compound & symmetry & case & method & remark & result \\
\hline
Mo(110), with half a layer of O in threefold hollows (2×1) & - & C atom (bonded to 3 H and C; 2.5 Å above the adsorbate-free surface's top heavy atom; one of 2 alike) of intact adsorbed AlEt3, coverage 0.89 per nm² & r2SCAN on r2SCAN+rVV10 geometries & at best metastable, as a reacted form is lower & net Bader charge of the carbon atom in the ground state 0.01 e; net Bader charge of the core-ionized carbon atom, core-hole charge included -1.10 e; Bader electrons gained by the adsorbate upon core-hole creation (overestimates the charge transfer) 0.41 \\
bare Ru(0001) & - & C atom (in C2H6N; bonded to 3 H and N; C-N 1.44 Å) of the adsorbed product of the step Ta(NMe2)5 → Ta(NMe2)4* + NMe2*, coverage 0.99 per nm² & r2SCAN on r2SCAN+rVV10 geometries & the product may have lower forms & net Bader charge of the carbon atom in the ground state 0.37 e; net Bader charge of the core-ionized carbon atom, core-hole charge included -0.77 e; Bader electrons gained by the adsorbate upon core-hole creation (overestimates the charge transfer) 0.66 \\
am-SiO2 with a surface OH concentration of 4.1 per nm² & - & C atom (in C3H9O3Si; bonded to 3 H and O; one of 3 alike) of the adsorbed product of the step O-H* + SiPh(OMe)3 → O-Si(OMe)3* + C6H6, surface coverage 0.69 nm⁻² & r2SCAN on r2SCAN+rVV10 geometries & one small patch, and a learned potential made the glass; the surface is metastable, as it has a lower form; the product may have lower forms & net Bader charge of the carbon atom in the ground state 0.48 e; net Bader charge of the core-ionized carbon atom, core-hole charge included -0.57 e; Bader electrons gained by the adsorbate upon core-hole creation (overestimates the charge transfer) 0.06; difference between the highest and lowest initial-state C 1s shifts of like atoms 0.27 eV \\
4H-SiC & P63mc & interstitial B, 4H polytype, charge +1, atom: C with 1 B at 1.74 Å and 4 Si at 1.93 to 1.97 Å, 1.7 Å from the defect & r2SCAN & - & net Bader charge on C in the ground state -2.77 e; defect-induced change in the Bader charge on carbon -0.04 e \\
bare, unpassivated (100) MgO & - & C atom (bonded to 3 H and N; one of 2 alike) of intact adsorbed HNMe2, surface coverage 0.71 nm⁻² & r2SCAN on r2SCAN+rVV10 geometries & - & net Bader charge of the carbon atom in the ground state 0.38 e; net Bader charge of the core-ionized carbon atom, core-hole charge included -0.78 e; Bader electrons gained by the adsorbate upon core-hole creation (overestimates the charge transfer) 0.10 \\
clean (0001) face of Al2O3 in the alpha phase & - & C atom (bonded to 3 H and Ga; C-Ga 1.99 Å) of intact adsorbed GaMe3, surface coverage 0.73 nm⁻² & r2SCAN on r2SCAN+rVV10 geometries & at best metastable, as a reacted form is lower & net Bader charge of the carbon atom in the ground state -0.44 e; net Bader charge of the core-ionized carbon atom, core-hole charge included -1.23 e; Bader electrons gained by the adsorbate upon core-hole creation (overestimates the charge transfer) 0.14 \\
adsorbate-free Co(0001) & - & C atom (bonded to H, O and C, and to Co of the surface) of intact adsorbed MeCHO, surface coverage 1.19 nm⁻² & r2SCAN on r2SCAN+rVV10 geometries & - & net Bader charge of the carbon atom in the ground state 0.42 e; net Bader charge of the core-ionized carbon atom, core-hole charge included -0.55 e; Bader electrons gained by the adsorbate upon core-hole creation (overestimates the charge transfer) 0.93 \\
Si(100)(2×1) with 0.5 ML OH and 0.5 ML H paired on each dimer, with OH confined to one side of the row & - & C atom (bonded to 3 H and Al; one of 3 alike) of intact adsorbed AlMe3, surface coverage 0.85 nm⁻² & r2SCAN on r2SCAN+rVV10 geometries & at best metastable, as a reacted form is lower & net Bader charge of the carbon atom in the ground state -0.72 e; net Bader charge of the core-ionized carbon atom, core-hole charge included -1.36 e; Bader electrons gained by the adsorbate upon core-hole creation (overestimates the charge transfer) 0.08; difference between the highest and lowest initial-state C 1s shifts of like atoms 0.31 eV \\
bare Ir(111) & - & C atom (in C5H5Co; bonded to H, 2 C and Co; one of 5 alike) of reacted CoCp(CO)2 (split into C5H5Co (on Ir) and 2 × CO (on Ir)), coverage 0.98 per nm² & r2SCAN on r2SCAN+rVV10 geometries & other products may be lower & net Bader charge of the carbon atom in the ground state -0.13 e; net Bader charge of the core-ionized carbon atom, core-hole charge included -1.23 e; Bader electrons gained by the adsorbate upon core-hole creation (overestimates the charge transfer) 0.83 \\
adsorbate-free Rh(111) & - & C atom (bonded to 3 H and N; one of 8 alike) of intact adsorbed Sn(NMe2)4, surface coverage 1.01 nm⁻² & r2SCAN on r2SCAN+rVV10 geometries & partly dissociated, with a bond stretched by over 18%; at best metastable, as a reacted form is lower & net Bader charge of the carbon atom in the ground state 0.43 e; difference between the highest and lowest initial-state C 1s shifts of like atoms 0.52 eV \\
bare, unpassivated (100) TiN & - & C atom (in C9H24HfN3; bonded to 3 H and N; one of 3 alike) of the adsorbed product of the step Hf(NEtMe)4 → Hf(NEtMe)3* + NEtMe*, surface coverage 0.86 nm⁻² & r2SCAN on r2SCAN+rVV10 geometries & the product may have lower forms; the hole is probably overscreened in this small cell & net Bader charge of the core-ionized carbon atom, core-hole charge included -0.83 e; Bader electrons gained by the adsorbate upon core-hole creation (overestimates the charge transfer) 0.67 \\
monoclinic zirconia & #14 & carbon–vacancy defect pair (C_{O}–V_{O}), charge -2, on the O site with 4 Zr at 2.15 to 2.27 Å, atom: C with 4 Zr at 2.11 to 2.18 Å and 2 O at 2.64 to 2.73 Å, part of the defect & r2SCAN & - & net Bader charge on C in the ground state -1.84 e \\